First-principles data

RPBE gives a Co atom occupying a Si lattice site in ZrSi$_{2}$ (space group #63) (Si site, Wyckoff 4c, nearest neighbor Si, d$_{NN}$ = 2.60 Å) (remark: not checked against measurements; it's magnetic in only some functionals) a formation energy relative to that of Co's most stable site (extreme Zr-rich limit, where a native defect costs no energy) of 0.04 eV, a formation energy relative to that of Co's most stable site (extreme Si-rich limit, where a native defect costs no energy) of 1.82 eV and a formation energy relative to that of Co's most stable site (chemical potentials midway between their two extremes) of 0.04 eV.